Compound; Case; Functional; Remark; Result
a-InGaZnO4 obtained at a quenching rate of 270 K ps⁻¹; "Zn atom (bonded to 3 O; to 4 O without the defect; 2.15 Å from the defect) at an O vacancy holding one H (charge -1; as H on metal; the missing O was bonded to 2 In and 1 Ga; nearest metals Zn at 1.5 Å, In at 1.9 Å, Zn at 2.1 Å, Zn at 2.6 Å and Ga at 3.0 Å)"; LAK on r²SCAN geometries; "such values missed their lab check; a learned potential made the glass; metals trap two of the electrons, and in HSE06 such forms are almost never as stable as charge +1; includes a lasting rearrangement of the glass; the sign means little, as η is near 1"; quadrupole coupling C_Q of ⁶⁷Zn 46.5 MHz
a-InGaZnO (In:Ga:Zn = 3:1:1); Zn atom (bonded to 4 O at 1.89 to 2.17 Å), melt-quench model no. 3, without defects; r²SCAN with semicore states; "such values missed their lab check; a learned potential made the glass"; quadrupole coupling C_Q of ⁶⁷Zn 33.1 MHz
amorphous In-Zn-O with In:Zn = 1:1; Zn atom (bonded to 4 O at 1.92 to 2.04 Å), melt-quench model no. 2, without defects; r²SCAN with semicore states; "such values missed their lab check; a learned potential made the glass"; quadrupole coupling C_Q of ⁶⁷Zn 21.8 MHz
amorphous In-Ga-Zn oxide (In:Ga:Zn = 1:3:6); "Zn atom (with a share of the trapped electrons; neighbours O at 2.02, 2.03 and 2.22 Å; nearest metal Zn at 2.36 Å; 3.41 Å from the defect) at interstitial H (charge -1; as a hydroxyl; nearest metals Zn at 2.5 Å, Zn at 2.5 Å, Zn at 2.6 Å, Zn at 2.8 Å and Zn at 3.0 Å)"; r2SCAN; "such values missed their lab check; a learned potential made the glass; it may ionize in a larger cell; metals trap two of the electrons, and in HSE06 such forms are almost never as stable as charge +1"; "quadrupole coupling C_Q of ⁶⁷Zn -24.0 MHz; field-gradient asymmetry η 0.71"
amorphous In-Zn oxide (In:Zn = 1:5); "Zn atom (bonded to 5 O; to 4 O without the defect; 2.57 Å from the defect) at interstitial H (charge +1; as a hydroxyl; nearest metals Zn at 2.4 Å, Zn at 2.5 Å, Zn at 2.6 Å, Zn at 2.6 Å and Zn at 2.7 Å)"; HSE06 on r²SCAN geometries; "such values missed their lab check; a learned potential made the glass; includes a lasting rearrangement of the glass"; quadrupole coupling C_Q of ⁶⁷Zn -13.4 MHz
amorphous In-Zn oxide (In:Zn = 1:2); "Zn atom (bonded to 5 O; to 4 O without the defect; 2.53 Å from the defect) at interstitial H (charge -1; as a hydroxyl; nearest metals Zn at 2.5 Å, Zn at 2.5 Å, Zn at 2.6 Å, Zn at 2.6 Å and In at 2.7 Å)"; LAK on r²SCAN geometries; "such values missed their lab check; a learned potential made the glass; it may ionize in a larger cell; metals trap two of the electrons, and in HSE06 such forms are almost never as stable as charge +1"; quadrupole coupling C_Q of ⁶⁷Zn -12.8 MHz
a-InGaZnO (In:Ga:Zn = 1:3:2); "Zn atom (bonded to 5 O; to 4 O without the defect; 3.46 Å from the defect) at an O vacancy (charge +2; the missing O was bonded to 3 Ga; nearest metals Ga at 1.7 Å, Ga at 1.9 Å, Zn at 3.1 Å, Zn at 3.3 Å and Ga at 3.4 Å)"; HSE06 on r²SCAN geometries; "such values missed their lab check; a learned potential made the glass; includes a lasting rearrangement of the glass"; quadrupole coupling C_Q of ⁶⁷Zn -19.7 MHz
a-InGaZnO (In:Ga:Zn = 2:3:1); "Zn atom (bonded to 5 O; to 4 O without the defect; 3.55 Å from the defect) at interstitial H (charge +1; as a hydroxyl; nearest metals Ga at 2.4 Å, In at 2.6 Å, In at 2.9 Å, Zn at 3.0 Å and Ga at 3.1 Å)"; HSE06 on r²SCAN geometries; "such values missed their lab check; a learned potential made the glass; includes a lasting rearrangement of the glass"; quadrupole coupling C_Q of ⁶⁷Zn 17.8 MHz
amorphous In-Ga-Zn oxide (In:Ga:Zn = 2:1:1); "Zn atom (neighbours O at 1.92, 1.94 and 2.22 Å; H at 1.62 Å; nearest metal Ga at 3.29 Å; 1.62 Å from the defect) at interstitial H (charge -1; as H on metal; nearest metals Zn at 1.6 Å, Ga at 1.8 Å, In at 3.0 Å, In at 3.2 Å and Zn at 3.3 Å)"; r2SCAN; "such values missed their lab check; a learned potential made the glass; usually not the lowest form at this charge"; "quadrupole coupling C_Q of ⁶⁷Zn 30.9 MHz; field-gradient asymmetry η 0.49"
amorphous Ga-Zn oxide (Ga:Zn = 1:5); Zn atom (bonded to 4 O at 1.89 to 2.20 Å), defect-free, quenched sample 2; r2SCAN; "such values missed their lab check; a learned potential made the glass"; "quadrupole coupling C_Q of ⁶⁷Zn 21.0 MHz; field-gradient asymmetry η 0.84"
amorphous Ga-Zn-O with Ga:Zn = 1:1; Zn atom (bonded to 4 O at 1.89 to 2.46 Å), melt-quench model no. 1, without defects; HSE06 on r²SCAN geometries; "such values missed their lab check; a learned potential made the glass"; quadrupole coupling C_Q of ⁶⁷Zn 43.9 MHz
amorphous In-Zn oxide (In:Zn = 2:1); Zn atom (bonded to 4 O at 1.95 to 2.05 Å) (the lower in coupling of 2 such), defect-free, quenched sample 1; LAK on r²SCAN geometries; "such values missed their lab check; a learned potential made the glass"; quadrupole coupling C_Q of ⁶⁷Zn 17.3 MHz